Simulation summary

Crystal & Space group & Case & Functional & Remark & Result \\
\hline
Ag at the Σ13 (320)[001] symmetric tilt grain boundary in fcc Cu & - & one solute atom per 0.69 nm² & GGA-PBEsol & only its sign in r2SCAN was checked against measurements & Rice-Wang change in the work of separation per solute atom (negative if embrittling) (solute left where the cleavage finds it) -0.07 eV \\
amorphous InGaZnO4 with 6.9 OH per nm² & - & reaction O-[C3H9Si]* + Ru(EtCp)2 → O-Ru(EtCp)* + [C3H9Si]EtCp (Ru(EtCp)2 = bis(ethylcyclopentadienyl)ruthenium) at a full inhibitor layer of (dimethylamino)trimethylsilane (bound by SiMe3(NMe2) + H* → SiC3H9* + C2H7N; 3.4 per nm²), less one molecule per cell,, 1.16 nm² cell, gas at 10 Pa & transition-state theory on r²SCAN+rVV10 & not checked against measurements; from a constrained structure, not a true saddle; one patch of a glass that a learned potential made; the slab has a lower form; with estimated vibrations & log10 of the prefactor of the reaction from the adsorbed state in s⁻¹ (250 °C) 12.7; log10 of the rate constant of the reaction from the adsorbed state in s⁻¹ (250 °C) -44.5 \\
dimolybdenum nitride & #141 & unsupported nanowire of diameter 0.48 nm with its axis along [001], made, Mo$_{8}$N$_{4}$ per period, 12 atoms in total & RPBE on rescaled r²SCAN geometries & - & largest atomic magnetic moment 0.11 μB; lowest atomic magnetic moment (negative if opposed to the largest) 0.00 μB; net sum of the atomic magnetic moments (per 12-atom cell) 0.88 μB \\
gaseous MoMeF4 & - & name: tetrafluoro(methyl)molybdenum & ωB97X-D3(BJ) & - & Hirshfeld charge on the Mo atom 0.97 e; Hirshfeld charge on the methyl ligand -0.02 e; least positive Hirshfeld charge on one F atom -0.28 e; most positive Hirshfeld charge on one F atom -0.20 e; Hirshfeld spin population on the Mo atom 0.81; Hirshfeld spin population on the methyl ligand 0.02 \\
silicon-I & - & defect pair of a substitutional antimony dopant and an interstitial hydrogen atom, charge 0, atom: Sb with 4 Si at 2.56 to 2.88 Å, part of the defect & r²SCAN ΔSCF & such values missed their lab check, which had only other elements; one k-point can split like atoms by about 0.3 eV & core-level Sb 3d binding-energy shift (relative to Sb on Si's site at charge +1) -0.88 eV; initial-state part of the Sb 3d shift (relative to Sb on Si's site at charge +1) -0.87 eV; final-state (screening) part of the Sb 3d shift (relative to Sb on Si's site at charge +1) -0.01 eV \\
a-InZnO (In:Zn = 1:1) & - & Zn atom (bonded to 4 O; to 5 O without the defect; 2.66 Å from the defect) at an O vacancy holding two H (charge +2; as one H on metal and a hydroxyl; the missing O was bonded to 4 In; nearest metals In at 1.9 Å, In at 2.2 Å, In at 2.3 Å, In at 2.3 Å and Zn at 3.5 Å) & r²SCAN & not checked against measurements; a learned potential made the glass; without the cell's charged background, about 0.2 eV higher per unit of positive charge; with the core hole its sign may differ & initial-state Zn 1s binding-energy shift (relative to its element's mean in the defect-free film) 0.38 eV; initial-state Zn 1s binding-energy shift (relative to the same atom without the defect) 0.16 eV \\
CH$_{3}$CH(CH$_{3}$)NCHCHNC(CH)CH$_{3}$* → CH$_{3}$C(CH)NCHCHNC(CH$_{3}$)CH$_{3}$* + H* on Al/Ni-terminated NiAl(110) & - & - & harmonic transition-state theory on r²SCAN+rVV10//rev-vdW-DF2 & the same calculation in rev-vdW-DF2 missed its lab check on barriers & log10 of the forward rate constant in s⁻¹ (200 °C) 3.8; log10 of the forward rate constant in s⁻¹ (300 °C) 5.4; log10 of the forward rate constant in s⁻¹ (400 °C) 6.6; log10 of the backward rate constant in s⁻¹ (300 °C, per site at unit coverages) 6.4 \\
alpha-quartz silica & #154 & osmium substitutional on silicon, charge +1, spin 1/2, about C2 symmetry, nucleus: Si with 4 O at 1.60 to 1.62 Å, 5.56 Å from the atom with the most spin, mean of 2 alike & HSE & the isotropic part lacks core polarization & principal ²⁹Si hyperfine value (smallest in size) -0.17 MHz; principal ²⁹Si hyperfine value (middle in size) -0.20 MHz; principal ²⁹Si hyperfine value (largest in size) -0.53 MHz \\
gas-phase reaction MnCp(CO)2(OH2) → MnCp(CO)2 + H2O & - & - & PBE0-D3(BJ) & - & Mn-O distance to the leaving ligand in the reactant 2.122 Å; total Wiberg-Mayer bond order to the leaving ligand 0.26; relaxed force constant of the bond that breaks 90 N/m; Bader charge on the leaving ligand in the reactant 0.06 e; electronic dissociation energy to unrelaxed fragments 100 kJ/mol \\
amorphous mixed oxide of indium, gallium and zinc in the atomic proportions 4:2:3 & - & O atom (bonded to 3 In; 3.12 Å from the defect) at interstitial H (charge -1; as H on metal; nearest metals In at 1.8 Å, In at 2.0 Å, Ga at 2.8 Å, Zn at 3.3 Å and Zn at 3.4 Å) & HSE06 on r²SCAN geometries & such values missed their lab check; a learned potential made the glass; usually not the lowest form at this charge; includes a lasting rearrangement of the glass & quadrupole coupling C_Q of ¹⁷O -3.44 MHz \\
reaction RuO(cymene)* → Ru(cymene)* + O* on Ru(10-15) & - & cymene: p-cymene & harmonic transition-state theory on r²SCAN+rVV10//rev-vdW-DF2 & the same calculation in rev-vdW-DF2 missed its lab check on barriers; a bond is so stretched that an adsorbate may be little more than its pieces; the barrier may be far too high, as the path may not begin at the reactant's lowest pose & log10 of the forward rate constant in s⁻¹ (200 °C) 7.0; log10 of the forward rate constant in s⁻¹ (300 °C) 8.1; log10 of the forward rate constant in s⁻¹ (400 °C) 8.9 \\
isolated slab with 4 metal-atom layers built from bulk ferroelectric Pca21 HfO$_{2}$ in the (100) orientation & - & polar c axis, optimized in-plane lattice constants, as-cut surface areas used, unpassivated & HSE06 on r²SCAN+rVV10 geometries & not checked against measurements & energy of the crystal that it was cut from relative to the bulk monoclinic (P21/c) phase 72.4 meV per cation \\
the reaction (EtCp)* + O* → cyclo[C(CHCH3)CHCHCHCH]* + OH* on Mo(110) & - & - & harmonic transition-state theory on optB88-vdW//rev-vdW-DF2 & the same calculation in rev-vdW-DF2 missed its lab check on barriers & log10 of the forward rate constant in s⁻¹ (200 °C, per site at unit coverages) 1.5; log10 of the forward rate constant in s⁻¹ (300 °C, per site at unit coverages) 3.5; log10 of the forward rate constant in s⁻¹ (400 °C, per site at unit coverages) 4.9; log10 of the backward rate constant in s⁻¹ (300 °C, per site at unit coverages) 8.2 \\
gas-phase reaction BiH2(NEtMe) → BiH2 + NEtMe & - & - & ωB97M-V//PBE0-D3(BJ) & not checked against measurements & bond dissociation enthalpy at 298 K 158.4 kJ/mol; Gibbs energy of reaction at 298 K and 1 bar 106 kJ/mol; Gibbs energy of reaction at 500 K and 1 bar 71 kJ/mol; Gibbs energy of reaction at 700 K and 1 bar 37 kJ/mol \\
clean NiSi(010) with adsorbed CF$_{3}$COOH, face indexed in Pnma with b the shortest axis & - & coverage 0.89 per nm², reacted: split into OH (on Si) and C2OF3 (on Ni and Si), 1 C-O bond opened & vdW-DF2 & not checked against measurements; the thin slab distorts; the surface is metastable, as it has a lower form; other products may be lower & reactive adsorption energy from the gas (negative if exothermic) -2.67 eV \\
FSG dielectric (SiOF) with [F] = 7 at.% (Si$_{36}$F$_{8}$O$_{68}$) & - & one H2 molecule, at one supercell's bottleneck, ringed by 12 Si and 12 O atoms and centred 2.5 Å from the nearest atom of the empty host, with a closest H–O contact of 2.39 Å & PBE0-D3(BJ) on r²SCAN+rVV10 geometries & not checked against measurements; the glass is a bond-switching model & barrier to permeation (highest point of the easiest path through the glass, relative to the free gas) -0.01 eV; barrier to diffusion (highest point of the easiest path through the glass, relative to the lowest site) 0.13 eV \\